1. cadmium zinc oxide CdZnO2 in P3m1, no. 156, (11-20) surface, film thickness 6.7 Å: SevenNet-0 (machine-learned potential) surface energy 0.59 J/m²
2. rock salt PbSe in Fm-3m, no. 225: AM05 shear modulus (Hill average) 28.59 GPa, Young's modulus (Hill average) 72.01 GPa, elastic constant C11 126.3 GPa, elastic constant C12 11.61 GPa, elastic constant C44 17.22 GPa, Poisson's ratio (Hill average) 0.259; vs expt.: shear modulus = 25.3 GPa (300 K, ultrasonic pulse-echo), Young's modulus = 66.9 GPa (clausthalite), C11 = 124 GPa (300 K), C12 = 19.7 GPa (rock salt, 77.4 K), C44 = 16 GPa (cubic), Poisson's ratio = 0.29 (300 K, ultrasonic pulse-echo)
3. HfZrGe2O8 in I-4, no. 82, bismuth incorporated on the germanium sublattice (site 2 of 2), substitution level 1/4: PET-OMat-S (machine-learned potential) substitution energy 3.43 eV
4. indium telluride InTe in P-6m2, no. 187, nanosheet, 1L: HSE06@PBE ionization energy 5.76 eV
5. hafnium zirconium tin nitride Hf2ZrSn3N8 in C2/m, no. 12: PET-OMat-S (machine-learned potential) bulk modulus 173 GPa
6. tungsten vanadium sulfide WVS4 in C2/m, no. 12, nanosheet, thickness of 4 layers: r²SCAN+D3(BJ)-ATM cleavage energy 0.38 J/m²
7. MoAlSi in P3212, (0001) surface, 11.0 Å film: r2SCAN meta-GGA density of states within about 0.2 eV of the Fermi level 0.580 states/eV per atom
8. ScAl in R-3m, Fe substituting for Al, under +4.5% of biaxial strain in the (111) plane, 1 in 16: DFT (PBEsol) density of states within about 0.4 eV of the Fermi level 0.591 states/eV per atom, spin polarisation near the Fermi level 5.19 %, net spin moment of the cell 1.018 μB, largest spin moment on one atom 1.775 μB
9. barium tin lead oxide Ba4SnPbO8 in Cmmm, no. 65: DFT-LDA volume 16.6 Å³ per atom
10. Ga2AsSb in P3m1, S substituting for As, 25% S: r²SCAN+D3(BJ) density of states within about 0.4 eV of the Fermi level 0.192 states/eV per atom
11. GeTi2O6 in C2, no. 5, (001) surface, film thickness 11.9 Å: PET-MAD-S 1.6 (machine-learned potential) surface energy 1.76 J/m²
12. W-Mo compound WMo6 in C2/m, no. 12, (001) surface, film thickness 5.2 Å: DFT (PBE) density of states within about 0.2 eV of the Fermi level 1.250 states/eV per atom